Calculated properties

Crystal & Space group & System & Functional & Remark & Result & experiment \\
\hline
intermetallic La₂AlCd & Cmmm, no. 65 & - & HSE06 hybrid DFT & - & volume 29.1 Å³/atom & - \\
intermetallic Sc₃Zn₂Ga & P3̄m1, no. 164 & biaxially strained by -1.6% in the (0001) plane & r2SCAN meta-GGA & - & (0001) out-of-plane strain 0.601 % & - \\
gallium monotelluride (GaTe) & Fmm2, no. 42 & lattice fixed to that of AlTe & HSE06+D3(BJ) & - & computed band gap 1.17 eV & unstrained GaTe (C2/m): band gap 1.69 eV (298 K) \\
CdAu₂SiSe₂Te₂ & C2, no. 5 & - & PBEsol+D3 & doubtful: it includes the strain energy of another functional's geometry & heat of formation -0.12 eV atom⁻¹ & - \\
Sb2SSe2 & C2/m & - & PET-MAD-S 1.6+D3(BJ) (machine-learned potential) & - & maximum phonon frequency at Γ (simulation cell) 232.7 cm^-1 & - \\
intermetallic Ta₃CuAl₂ & P2/m, no. 10 & - & DFT-LDA & - & density of states within about 0.2 eV of the Fermi energy 0.532 states/eV per atom & - \\
yttrium aluminum carbide Y₃AlC & Pm3̄m, no. 221 & - & HSEsol & - & computed band gap 0.00 eV & - \\
Rb3Ag3Sb2 & R-3m & - & DFT (PBEsol) & - & me* 0.30 m₀ & - \\
PtCl₃I & C2/m, no. 12 & biaxially strained by -2.4% in the (001) plane & LC-ωPBE+SOC & - & computed band gap 5.85 eV & - \\
calcium gold arsenide Ca₂AuAs & R3m, no. 160 & - & GW (G0W0 from r²SCAN) & - & computed minimum direct band gap 1.063 eV & - \\
intermetallic LaYAuZn & F4̄3m, no. 216 & - & PET-MAD-S 1.6 (machine-learned potential) & - & Voigt–Reuss–Hill shear modulus 19.12 GPa; Young's modulus (Voigt–Reuss–Hill average) 52.13 GPa; c11 81.80 GPa; c12 54.21 GPa; c44 23.80 GPa; VRH Poisson's ratio 0.363 & - \\
intermetallic LaAuSn & P6₃mc, no. 186 & biaxially strained by -2% in the (0001) plane & OFR2 & doubtful: the average over energy may be far from the value at the Fermi level itself, and can even change the other way & density of states within about 0.2 eV of the Fermi energy 0.330 states/eV per atom & - \\
intermetallic CoAl₇ & Fm3̄m, no. 225 & - & HSE06 hybrid DFT & doubtful: a missing or small moment may come from starting with too little spin, or none & volume 14.8 Å³/atom & - \\
Ga2Al3P3As2 & R3m & - & DFT (PBEsol) & without LO-TO splitting & maximum zone-center phonon frequency (no LO-TO splitting) 445 cm^-1 & - \\
MgSeO4 & I-4 & +1.5% biaxial strain in the (001) plane & r2SCAN meta-GGA & - & cell parameter a 5.448 angstrom; c-axis length 7.574 angstrom; calculated density 2.471 g cm⁻³; mean nearest-neighbor separation 1.688 angstrom; d_min(O–first shell) 1.637 angstrom; maximum first-shell bond length around oxygen 1.637 angstrom & - \\
Ag4LiI5 & R-3m & on the lattice of Na4LiI5 & r2SCAN meta-GGA & - & mean nearest-neighbor separation 3.183 angstrom; average of the 6 shortest interatomic distances from the Ag site 3.179 angstrom & - \\
Pd5Ag & P4/mmm & - & HSE06 hybrid DFT & - & min. optical phonon freq. at Γ (imag. as negative) 58.23 cm^-1 & - \\
cubic titanium disulphide & - & - & DFT-LDA & without LO-TO splitting & maximum zone-center phonon frequency (no LO-TO splitting) 394 cm^-1 & - \\
Al₄InN₂P₃ & R3m, no. 160 & biaxially strained by +1% in the (101̄0) plane & r2SCAN meta-GGA & without LO-TO splitting & maximum zone-center phonon frequency (no LO-TO splitting) 716 cm^-1 & - \\
magnesium tantalum antimonide MgTaSb & P4/nmm, no. 129 & - & DFT (PBEsol) & - & ρ0λ along c 32.99 10⁻¹⁶ Ω m² & - \\
intermetallic Ca₂ScAg₃ & P4/mmm, no. 123 & - & DFT (PBEsol) & without LO-TO splitting & maximum zone-center phonon frequency (no LO-TO splitting) 187 cm^-1 & - \\
HfW2C2 & Immm & on the lattice of TiW2C2 & HSE06 hybrid DFT & without LO-TO splitting & maximum zone-center phonon frequency (no LO-TO splitting) 789 cm^-1 & - \\
intermetallic ZrVMo & P3m1, no. 156 & - & DFT (PBEsol) & - & ⟨ρλ⟩ (orientational average) 7.752 10⁻¹⁶ Ω m²; in-plane ρλ product 8.795 10⁻¹⁶ Ω m²; ρ0λ along c 6.266 10⁻¹⁶ Ω m²; VRH Poisson's ratio 0.401; isotropic aggregate VP 5.149 km s⁻¹; aggregate shear-wave velocity VS 2.097 km s⁻¹ & - \\
intermetallic Fe₇Al₂ & P3̄m1, no. 164 & under 6 GPa & HSE06 hybrid DFT & doubtful: the cell isn't fully relaxed & volume 12.1 Å³/atom & - \\
intermetallic PdGaSn & F4̄3m, no. 216 & - & PET-OMAD-S (machine-learned potential) & - & heat of formation -0.44 eV atom⁻¹ & - \\
monoclinic gallium sesquioxide & - & - & r2SCAN meta-GGA & - & static εr 10.9 & static permittivity 10 (approximate) \\
HgCd₂Mg₂SeTe₄ & Cm, no. 8 & (010) biaxial strain, ε∥ = -3%, ε⊥ = 0 & HSE06 hybrid DFT & - & computed band gap 1.70 eV & - \\
MoSi2-type AlCr₂ & - & - & BEEF-vdW & - & min. optical phonon freq. at Γ (imag. as negative) 229.2 cm^-1 & - \\
strontium platinum hydride Sr₂PtH₄ & I4/mmm, no. 139 & biaxially strained by -2% in the (001) plane & optB88-vdW & - & strain-induced change in total energy 3.767 meV atom⁻¹; ⟨σ∥⟩ (tension positive) -2.087 GPa & - \\
intermetallic BeTa & Cmcm, no. 63 & lattice fixed to that of BeZr & DFT (PBEsol) & - & ρ(300 K) 66.4 μΩ·cm & - \\
HfZrIr4Ga2 & Cmmm & - & r2SCAN meta-GGA & - & calculated density 15.59 g cm⁻³; mean nearest-neighbor separation 2.751 angstrom; cell parameter a 5.931 angstrom; cell length b 7.135 angstrom; c-axis length 5.931 angstrom; mean bond length at the Hf site for 12-fold coordination 2.821 angstrom & - \\
WNbTa₂Ge₂Si₆ & I4mm, no. 107 & - & HSEsol & - & density of states within about 0.4 eV of the Fermi energy 0.219 states/eV per atom & - \\